Computed values

* C3 P3 Sc2 Ta4 (C2/c): r2SCAN meta-GGA nearest neighbours (Ta–C) 2.23 Å, nearest neighbours (Sc–C) 2.30 Å, nearest neighbours (Sc–P) 2.55 Å